Calculated properties

Crystal; Space group; Case; Method; Remark; Core-level O 1s binding-energy shift (relative to the same site in the perfect crystal) [eV]; Core-level O 1s binding-energy shift (relative to the mean over O's sites in the perfect crystal) [eV]
InGaZnO4; P2/m; Mg on Zn's site, Ga and Zn ordered in rows, charge 0, atom: O with 2 Ga at 1.87 to 2.16 Å, 1 Mg at 1.97 Å and 1 Zn at 1.98 Å, 2.0 Å from the defect; HSE06 ΔSCF on r2SCAN geometries; such values missed their lab check; -0.11; -0.05